Simulation summary

Q: What does r2SCAN+rVV10 give for a freestanding (101)-oriented HfO$_{2}$ thin film 6 cation layers thick, cut from the ferroelectric orthorhombic Pca2_1 phase (polar axis c, with 1 × (F⁻ added on the positive face and O replaced by F on the negative face) per 36 Å² cell) (remark: not checked against measurements)?
A: The cation interlayer distance d_1,2, counted from the positive polar face is 1.631 Å, the cation interlayer distance d_2,3, counted from the positive polar face is 1.891 Å, the cation interlayer distance d_3,4, counted from the positive polar face is 1.734 Å, the cation interlayer distance d_4,5, counted from the positive polar face is 1.949 Å and the cation interlayer distance d_5,6, counted from the positive polar face is 1.624 Å.

Task: estimate the r2SCAN+rVV10 result for the band of the symmetric N-H stretch of weakly hydrogen-bonded NH2 bonded to Si (the higher in wavenumber of 2 such; 4 modes per cell) on NH$_{2}$-terminated α-cristobalite SiO$_{2}$(101) (4.9 NH$_{2}$/nm²) (1.6 nm² cell) (remark: such values missed their lab check in r2SCAN+rVV10; one of several forms of this termination; rough for a hydrogen-bonded group).
Answer: Morse-corrected vibrational frequency 3301 cm⁻¹